{"compound": "Ru-Co-Ni-Al compound Ru2CoNi2Al3", "space_group": "R3m", "system": "+3% uniaxial strain along [1-100], other dimensions held", "method": "DFT (PBEsol)", "mean distance to the closest neighbouring atom [Å]": 2.496, "smallest first-neighbour distance of ruthenium [Å]": 2.467, "d_max from Ru to its first coordination shell [Å]": 2.950}
{"compound": "W3Ti2Si2C7", "space_group": "R3m", "system": "at 3 GPa", "method": "r2SCAN meta-GGA", "(V − V0)/V0 [%]": -1.343}